{"formula": "TaCoSi", "sg": "F-43m, no. 216", "xc": "r²SCAN", "remark": "doubtful", "harmonic average of the effective mass of holes over crystal directions [m₀]": 1.145}
{"formula": "ScCu2GaO4", "sg": "P-3m1, no. 164", "xc": "v2-sregTM", "remark": "doubtful", "harmonic average of the effective mass of holes over crystal directions [m₀]": 2.175}
{"formula": "Ga4Ge2TeSe", "sg": "I-4, no. 82", "xc": "GLLB-SC", "harmonic average of the effective mass of holes over crystal directions [m₀]": 0.087}
{"formula": "K5H4Br", "sg": "Immm, no. 71", "xc": "HLE17", "harmonic average of the effective mass of holes over crystal directions [m₀]": 4.413}
{"formula": "MgVI3Br", "sg": "C2/m", "xc": "r2SCAN+D3(BJ)", "harmonic average of the effective mass of holes over crystal directions [m₀]": 2.435, "Γ-point frequency of the computational cell's topmost phonon branch [cm⁻¹]": 258.1, "highest spin moment of any atom [μB]": 2.778, "formation energy referenced to the P2/m phases of MgVI4 and MgVBr4 [meV per atom]": 8.424}
{"formula": "HfZrPt2S6Se2", "sg": "Cm, no. 8", "xc": "rVV10", "harmonic average of the effective mass of holes over crystal directions [m₀]": 0.807, "shear modulus (VRH average) [GPa]": 26.51, "E_Hill [GPa]": 66.00, "Γ-point frequency of the computational cell's topmost phonon branch [cm⁻¹]": 316.2, "formation energy referenced to the P3m1 phases of ZrPtS3Se and HfPtS3Se [meV per atom]": 0.160, "ν_H": 0.245}
{"formula": "BeCdSi2P4", "sg": "I-4, no. 82", "xc": "r2SCAN+D3(BJ)", "harmonic average of the effective mass of holes over crystal directions [m₀]": 0.322, "Γ-point frequency of the computational cell's topmost phonon branch [cm⁻¹]": 530.6}
{"formula": "ZrSi5N8", "sg": "F-43m", "xc": "GGA-PBEsol", "harmonic average of the effective mass of holes over crystal directions [m₀]": 1.488, "shear modulus (VRH average) [GPa]": 136.2, "E_Hill [GPa]": 349.7, "Γ-point frequency of the computational cell's topmost phonon branch [cm⁻¹]": 1049, "formation energy referenced to the Fd-3m phases of Si3N4 and Zr3N4 [meV per atom]": 172.9, "ν_H": 0.284}
{"formula": "FrInS2", "sg": "C2/c", "xc": "GGA-PBEsol", "harmonic average of the effective mass of holes over crystal directions [m₀]": 1.263}
{"formula": "wolframite-type GaNbO4", "xc": "GGA-PBEsol", "remark": "doubtful", "harmonic average of the effective mass of holes over crystal directions [m₀]": 2.085}
{"formula": "GaAlBSb3", "sg": "C2221, no. 20", "xc": "r²SCAN", "harmonic average of the effective mass of holes over crystal directions [m₀]": 0.153}
{"formula": "Sr2In2O5", "sg": "I-42m, no. 121", "xc": "r²SCAN", "harmonic average of the effective mass of holes over crystal directions [m₀]": 1.956}